Reacted SiHCl3 (split into Cl2HSi (on O and Zn) and Cl (on Ga)) on bare a-InGaZnO4 (adsorbate coverage of 0.86 per nm²) was studied in r²SCAN on r²SCAN+rVV10 geometries (remark: one small patch, and a learned potential made the glass; other products may be lower), where its E_vac(with adsorbate) − E_vac(without adsorbate) equals -0.17 eV.
Within scalar-relativistic r²SCAN, an isolated pair of neutral Cl and Ge atoms (lowest electronic state found, the interaction energy over the bare nuclei's repulsion) (remark: not checked against measurements) is found to have a screening function at r = 1.1 Å of 0.00797, a screening function at r = 1.2 Å of 0.00551, a screening function at r = 1.3 Å of 0.00361, a screening function at r = 1.4 Å of 0.00218, a screening function at r = 1.5 Å of 0.00113 and a screening function at r = 1.6 Å of 0.000366.
gaseous WOBr2 (name: dibromooxotungsten) was studied in B2GP-PLYP-D3(BJ)//ωB97X-D3(BJ) (remark: the singlet is spin-contaminated, so the true gap may differ much; a ground state's spin is unsure), where its singlet energy relative to the triplet (without ZPE) equals 0.09 eV.
initially bare (10-10)-oriented AlN after a surface uptake of 6.5 × 10¹⁴ HCl/cm² (surface unit cell of 0.93 nm²) was studied in r²SCAN+rVV10, where its number of back bonds broken in the simulation cell equals 0.0.
the reaction 3 MoI4(g) + 7 SiHCl3(g) + H2(g) → Mo3Si(s) + 6 SiCl2I2(g) + 9 HCl(g) was studied in r²SCAN+rVV10//rev-vdW-DF2 (remark: this method missed its lab check, putting depositions too far uphill), where its reaction energy (electronic) equals 2.35 eV, its reaction Gibbs energy at 200 °C with all gaseous species at partial pressures of 1 bar equals 0.06 eV, its reaction Gibbs energy at 300 °C with all gaseous species at partial pressures of 1 bar equals -0.40 eV and its reaction Gibbs energy at 400 °C with all gaseous species at partial pressures of 1 bar equals -0.85 eV.
Within CCSD(T)//ωB97X-D3(BJ), dissociative electron capture by gaseous AlCl2(NH3) to form the AlCl2⁻ anion and neutral NH3 (remark: not checked against measurements) is found to have a thermodynamic threshold energy at 0 K of -1.17 eV.
The reaction [C5H7O2]* + HfI4 → I* + [C5H7O2]HfI3 at a full inhibitor layer of acetylacetone (enol) (bound by Hacac + NH2* → C5H7O2* + NH3; 3.4 per nm²) on amorphous Si3N4 with 4.3 NH2 and 4.3 NH per nm² (1.16 nm² cell) was studied in HSE06-D3(BJ)//r²SCAN+rVV10 (remark: not checked against measurements; a higher saddle may lie on the way; its edge-sharing tetrahedra may be unusually reactive; one patch of a glass that a learned potential made; the slab has a lower form), where its transition-state energy relative to the separated reactants equals 2.24 eV and its activation barrier from the adsorbed state equals 3.96 eV.
Within LAK on r²SCAN geometries, an In atom (bonded to 5 O; 3.10 Å from the defect) at interstitial H (charge -1; as H on metal; nearest metals In at 1.7 Å, In at 2.1 Å, In at 3.1 Å, In at 3.5 Å and Ga at 4.0 Å) in amorphous mixed oxide of indium, gallium and zinc in the atomic proportions 3:1:1 (remark: such values missed their lab check, which had only other elements; a learned potential made the glass; usually not the lowest form at this charge; includes a lasting rearrangement of the glass) is found to have a ¹¹⁵In C_Q of 265 MHz.